Calculated properties

formula	symmetry	system	method	remark	electron affinity [eV]	lab value
ordered Mg$_{0.5}$Zn$_{0.5}$Te	R3m, no. 160	(11-20) face, 8.8 Å thick layer	PBE0@PBE	-	2.77	-
SnPb$_{2}$S$_{3}$	Immm, no. 71	(010) face, 8.8 Å thick layer	LDA	-	3.82	-
Cd$_{2}$ZnSeTe$_{2}$	Imm2, no. 44	(010) face, 4.4 Å thick layer	r2SCAN	-	3.58	-
ordered GeS$_{0.5}$Se$_{0.5}$	P2$_{1}$/m, no. 11	two-dimensional crystal, 2-layer-thick film	LDA	-	3.86	-
wurtzite AlN	P63mc	(10-10) surface, 10.8 Å film	PBE	-	2.95	AlN (wurtzite, P63mc): electron affinity 1.9 eV (298 K)
ordered In$_{0.5}$Al$_{0.5}$Sb	R3m, no. 160	(11-20) face, 4.5 Å thick layer	LDA	-	3.83	-
ZnGeN$_{2}$	P3m1, no. 156	(11-20) face, 6.4 Å thick layer	PBE	-	4.97	-
HfSn$_{2}$Se$_{6}$	C2/m, no. 12	two-dimensional crystal, 2-layer-thick film	PBEsol	-	5.69	-
hexagonal diamond Si	P6$_{3}$/mmc, no. 194	(0001) face, H-passivated thin film, t = 12.7 Å	WC	-	3.87	-
SnSi$_{2}$Ge$_{3}$	P3m1, no. 156	(11-20) face, H-passivated thin film, t = 4.0 Å	PBE	-	2.73	-
antifluorite Rb$_{2}$Se	Fm-3m, no. 225	(111) face, 9.2 Å thick layer	HSE06@PBE	-	1.15	-
ScGaO$_{3}$	Pnma, no. 62	(001) face, 10.0 Å thick layer	HSEsol	-	3.08	-
WMo$_{2}$S$_{6}$	Cm, no. 8	two-dimensional crystal, 2-layer-thick film	HSE06@PBE	doubtful	3.75	-
β-cristobalite SiO$_{2}$	I-42d, no. 122	(110) face, 7.1 Å thick layer	RPBE+D3	-	3.54	SiO2 (amorphous): electron affinity 0.9 eV (300 K, approximate)
PbSnO$_{2}$	P4mm, no. 99	two-dimensional crystal, 3-layer-thick film	r2SCAN	doubtful	5.69	-
BiSbSeTe2	P2/m	sheet, 1 layer	r2SCAN+D3(BJ)	-	4.36	-
W$_{3}$S$_{4}$Se$_{2}$	Cm, no. 8	two-dimensional crystal, 2-layer-thick film	r2SCAN+D3(BJ)	doubtful	3.56	-
trirutile-type MgTa$_{2}$O$_{6}$	-	(001) face, 4.6 Å thick layer	PBE	-	5.56	-
W2Se3S	Cm	sheet, 1 layer	r2SCAN	doubtful	3.43	-
SrCa2F6	-	(110) film, about 10 Å thick ({111} on the underlying cubic axes), with Cl for the outermost F	PBE0@PBE	-	2.38	-
InSc2BN4	Cm	(010) surface, 3.4 Å film	PBE	doubtful: the cells may differ in a second way, such as a distortion that only some of them made, so their differences needn't come from the stated change	3.42	-
GeH	P-3m1, no. 164	two-dimensional crystal, 3-layer-thick film	rev-vdW-DF2	-	4.23	-
orthorhombic CsPbBr$_{3}$	Pnma, no. 62	(010) face, 6.8 Å thick layer	PBE+D3	-	2.28	-
SnSSe	P3m1, no. 156	two-dimensional crystal, 2-layer-thick film	revPBE+D3(BJ)	-	4.96	-
ZnTe	F-43m, no. 216	(110) face, 10.7 Å thick layer	PBEsol	-	3.42	ZnTe (F-43m): electron affinity 3.5 eV (300 K)
M'-LuTaO$_{4}$	P2/c, no. 13	(010) face, 5.4 Å thick layer	r2SCAN	-	2.91	-
ordered Si$_{0.5}$Ge$_{0.5}$	P3m1, no. 156	(11-20) face, H-passivated thin film, t = 6.0 Å	PBE	-	3.23	-
SnBiSbS$_{4}$	-	two-dimensional crystal	LDA	doubtful	5.48	-
TiWO$_{5}$	Pmn2$_{1}$, no. 31	(100) face, 9.4 Å thick layer	PBE	-	5.29	-
HInO$_{2}$	Pmn2$_{1}$, no. 31	(100) face, 9.8 Å thick layer	PBE0@PBE	-	3.88	-
KAuS	Cmcm	(100) surface, 9.4 Å film	WC	-	2.19	-
rock salt PbTe	Fm-3m, no. 225	(001) face, 9.7 Å thick layer	HSE06	-	3.54	PbTe (cubic, Fm-3m): electron affinity 4.6 eV (298 K)